DFT results

| compound | space group | theory | states at the Fermi level [per eV per atom] |
|---|---|---|---|
| Y₂AuIn intermetallic | Fm3̄m | DFT-r2SCAN | 0.51 |